Computed values

- UCuPO(100) slab (P4/nmm, tetragonal), d_slab = 3.7 Å: DFT-r2SCAN density of states within about 0.2 eV of the Fermi level 0.629 states/eV per atom, spin polarisation near the Fermi level 93.28 %, largest spin moment on one atom 2.031 μB